Calculated properties

crystal  symmetry  theory  result  measured
potassium manganese tin fluoride K$_{2}$MnSnF$_{6}$  R-3  r2SCAN+U  effective mass of holes in the a–b plane 2.6 m₀; hole eff. mass (c direction) 2.3 m₀  -
Hg3GaI  P1  r2SCAN+rVV10  average Bader volume of Hg 27.9 Å3; average Bader volume of Ga 18.6 Å3; average Bader volume of I 38.2 Å3  -
intermetallic Sc$_{4}$MgPd$_{5}$  P4/mmm  r²SCAN  reflectivity at 450 nm 27 %; reflectivity at 550 nm 46 %; reflectivity at 633 nm 64 %; reflectivity at 650 nm 66 %  -
yttrium copper selenide Y$_{5}$CuSe$_{4}$  C2/m  r²SCAN  ρλ along the worst axis 48.9 ×10⁻¹⁶ Ω m²  -
LaNiGe3  Cmmm  r²SCAN  ρλ along the worst axis 57.6 ×10⁻¹⁶ Ω m²  -
intermetallic Zr$_{6}$MoAu  I4/mmm  r²SCAN  real relative permittivity (n² − k²) at 633 nm -4.2; ε″(633 nm) 27  -
Ag2Au3Ge  P21/m  r²SCAN  C$_{abs}$/V of a small sphere in water (400–700 nm) 14 μm²/μm³; C$_{abs}$/V of a small sphere in water (700–1350 nm) 4.0 μm²/μm³  -
lanthanum nickel niobium nitride LaNiNb$_{2}$N$_{4}$  Cmcm  r²SCAN  imaginary part of the dielectric constant due to interband transitions at 0.5 eV 0.68; imaginary part of the dielectric constant due to interband transitions at 0.75 eV 4.2; imaginary part of the dielectric constant due to interband transitions at 1 eV 9.3; imaginary part of the dielectric constant due to interband transitions at 1.25 eV 14; imaginary part of the dielectric constant due to interband transitions at 1.5 eV 25; imaginary part of the dielectric constant due to interband transitions at 2 eV 19  -
4H-SnS2  P63mc  r2SCAN+rVV10  theoretical direct-gap volume deformation potential a$_{V}$ 1.70 eV; modulus of hydrostatic compression 25.2 GPa  SnS2 (P-3m1): bulk modulus 27.9 GPa
Th3AlC3  P4/mmm  r²SCAN  average interband ε₂ between 800 and 2500 nm 22  -
magnesium gold germanide Mg$_{4}$Au$_{5}$Ge  P4/mmm  r²SCAN  volume per atom 17.6 A^3/atom  -
magnesium nickel silicide MgNi$_{3}$Si$_{6}$  R-3m  r²SCAN  average net Bader charge per Mg atom 1.60 e; average net Bader charge per Ni atom -1.10 e; average net Bader charge per Si atom 0.28 e  -
Co3O2F4  P-1  r2SCAN+U  effective electron mass at 24° to the a* axis 24 m₀  -
Cs$_{3}$B$_{3}$O$_{4}$(OH)$_{4}$·2H$_{2}$O  Cmc2$_{1}$  r²SCAN  electron density-of-states effective mass 0.52 m₀; conduction band effective density of states N$_{c}$ at 300 K 9.5e+18 per cm³; energy offset of the second conduction band from the first 0.91 eV; hole effective mass 6.6 m₀; hole density-of-states effective mass 6.1 m₀; N$_{V}$ (300 K) 3.8e+20 per cm³  -
intermetallic Ti$_{2}$TaZn$_{3}$  P4/mmm  r²SCAN  NN Ti–Zn separation 2.77 Å; NN Ta–Zn separation 2.81 Å  -
TlCeCu2Cl8  Cmmm  r2SCAN+U  NN Cu–Cl separation 2.26 Å; NN Ce–Cl separation 2.53 Å; NN Tl–Cl separation 3.20 Å  -
iridium indium boride Ir$_{3}$InB  Pm-3m  r²SCAN  imaginary part of the dielectric constant due to interband transitions at 3 eV 15; imaginary part of the dielectric constant due to interband transitions at 5 eV 8.7  -
Na$_{2}$(SH)Br  P2$_{1}$/m  r²SCAN  per-atom electron population of the occupied H(1s) states 0.5; occupied H 1s band center relative to the valence band maximum -4.33 eV; per-atom electron population of the occupied S(3p) states 5.0; occupied S 3p band center relative to the valence band maximum -1.42 eV; per-atom electron population of the occupied Br(4p) states 5.7; occupied Br 4p band center relative to the valence band maximum -1.77 eV  -
calcium ruthenium chloride CaRuCl$_{6}$  C2/m  r2SCAN+rVV10  heat of formation -1.47 eV/atom  -
Rh$_{2}$GeAs  Pmc2$_{1}$  r²SCAN  heat of formation -0.60 eV/atom  -
Na$_{3}$LiZnFeO$_{6}$  C2  r2SCAN+U  net spin moment 0.00 μB/atom  -
sodium magnesium technetium oxide Na$_{3}$Mg$_{2}$TcO$_{6}$  C2/m  r²SCAN  N$_{V}$ (300 K) 2.8e+20 per cm³; VB1–VB2 splitting in the spin channel of the VBM 0.18 eV; depth of the opposite-spin valence-band top below the VBM 1.68 eV  -
intermetallic HfNiIrAl  F-43m  r²SCAN  net spin moment 0.00 μB/atom  -
calcium scandium tungsten oxide Ca$_{2}$ScWO$_{6}$  C2/m  r2SCAN+U  largest local spin moment inside an integration sphere 0.42 μB  -